Simulation summary

With transition-state theory on optB88-vdW//r2SCAN+rVV10 (no better than guessing on published processes), we obtain for the initial uptake of tetrakis(ethylmethylamido)hafnium after the inhibitor 3-hexyne (100 Pa; a layer with a one-molecule gap in each cell wherever it stays) on clean W(110) surface versus an a-SiO$_{2}$ surface with 4.1 OH groups per nm² (p$_{precursor}$ = 10 Pa) (remark: r2SCAN+rVV10 missed its lab check on sticking probabilities; first steps on ideal surfaces, not a film's selectivity; one patch of a glass that a learned potential made; the slab has a lower form; this approach missed its lab check on selectivity; uptake on SiO2 may be too high; uptake on W(110) is rough) a lg of the substrate-to-substrate uptake rate ratio, W(110) divided by SiO$_{2}$, T = 150 °C of -6.1, a lg of the substrate-to-substrate uptake rate ratio, W(110) divided by SiO$_{2}$, T = 250 °C of -7.1 and a lg of the substrate-to-substrate uptake rate ratio, W(110) divided by SiO$_{2}$, T = 350 °C of -7.7.